Computed values

According to r2SCAN with a full core hole, an O atom (neighbours Ga at 1.80 Å (which has 4 O), Zn at 1.87 Å (4 O), In at 2.20 Å (6 O); 3.53 Å from the defect) at an O vacancy (charge 0; the missing O was bonded to 1 Ga and 2 Zn; nearest metals Zn at 1.8 Å, Zn at 2.4 Å, Ga at 3.5 Å, Zn at 3.6 Å and Zn at 3.6 Å) in amorphous InGaZnO4 (1 eV broadening, energy scale calibrated to ZnO's measured peak) (remark: such values missed their lab check; a learned potential made the glass; it may ionize in a larger cell; includes a lasting rearrangement of the glass) has an E_onset (O K-edge, σ = 0.25 Mb) of 532.03 eV, a centre of gravity of the oxygen K-edge X-ray absorption spectrum over 528–548 eV of 538.69 eV, an energy position of peak 1 of 2 in the O K-edge X-ray absorption near-edge structure of 535.7 eV and an E_peak (O K-edge XAS, 2nd of 2 peaks) of 538.7 eV.

According to r2SCAN with a full core hole, an O atom (of a hydroxyl; neighbours In at 2.26 Å (which has 6 O), In at 2.28 Å (5 O), In at 2.33 Å (6 O); H at 0.980 Å; 0.98 Å from the defect) at interstitial H (charge +1; as a hydroxyl; nearest metals In at 2.7 Å, In at 2.7 Å, Ga at 2.8 Å, In at 2.8 Å and In at 2.9 Å) in amorphous ternary oxide containing indium and gallium in a mole ratio of 1 to 1 (1 eV broadening, energy scale calibrated to ZnO's measured peak) (remark: such values missed their lab check; a learned potential made the glass; includes a lasting rearrangement of the glass) has an E_onset (O K-edge, σ = 0.25 Mb) of 533.45 eV, a centre of gravity of the oxygen K-edge X-ray absorption spectrum over 528–548 eV of 538.89 eV, an energy position of peak 1 of 2 in the O K-edge X-ray absorption near-edge structure of 534.9 eV and an E_peak (O K-edge XAS, 2nd of 2 peaks) of 539.5 eV.